Calculated properties

When a two-dimensional structure of Ge2Sb2Se5 [P-3m1] (N = 2 layers) is calculated with HSE06@PBE, the calculated band gap Eg is 0.53 eV. We ran PBE+D3(BJ) on ZnCd3Te4 (zinc cadmium telluride) [Pm-3m] and found that its calculated band gap Eg is 0.00 eV. We ran DFT-PBEsol on In3Al2AsSb4 [R3m] and found that its calculated band gap Eg is 0.00 eV. We ran WC on YSc3In2P3N3 [C2/m] and found that its calculated band gap Eg is 0.15 eV. When H5P3O10 [P-1] is calculated with PBE0@PBE, the calculated band gap Eg is 8.67 eV. When Ba3PbS4O12 [Pm] is calculated with optB88-vdW, the calculated band gap Eg is 4.33 eV. When Al5InP4As2 [Cm] is calculated with PBE+D3, the calculated band gap Eg is 1.09 eV. When a (11-20) film of GaAl2Sb3 (about 9 Å thick ({110} on the underlying cubic axes)) is calculated with HSE06@PBE, the calculated band gap Eg is 1.19 eV.